Simulation summary

formula & case & method & remark & impurity-induced excess boundary resistance (resistance × area) [fΩ m²] & AR [fΩ m²] & electron reflection coefficient R (mean) [%] & ballistic Landauer conductance per unit area [×10¹⁵ S/m²] \\
\hline
Ni at the Σ9 (221)[1-10] symmetric tilt grain boundary in fcc Rh & substituting for Rh, 2.31 solute atoms per nm² & PBEsol + Landauer transport & the same calculation in r2SCAN missed its lab check on pure metals' clean boundaries; what a magnetic solute adds depends strongly on the functional; the functionals differ on the solute's moment; may not be converged; its magnetic state is unsure & 0.042 & 0.449 & 50.2 & 1.118 \\
Ag substituting for Al at the Σ5 (310)[001] symmetric tilt grain boundary in θ-CuAl2 & 1.1 solute atoms per nm² & PBEsol + Landauer transport & the same calculation in r2SCAN missed its lab check on pure metals' clean boundaries; may include another fault beside the boundary; may not be converged & 0.069 & 0.516 & 33.0 & 0.6404 \\
N at the Σ9 (114)[1-10] symmetric tilt grain boundary in fcc Ir & interstitial, 0.8 solute atoms per nm² & PBEsol + Landauer transport & the same calculation in r2SCAN missed its lab check on pure metals' clean boundaries; a lower structure may exist; may not be converged & 0.003 & 0.546 & 52.9 & 0.9699 \\
F at the Σ17 (530)[001] symmetric tilt grain boundary in bcc W & substituting for W, 3.42 solute atoms per nm² & PBEsol+SOC + Landauer transport & the same calculation in r2SCAN missed its lab check on pure metals' clean boundaries; the solute changed the boundary's structure; may not be converged & -0.080 & 1.54 & 54.7 & 0.3546 \\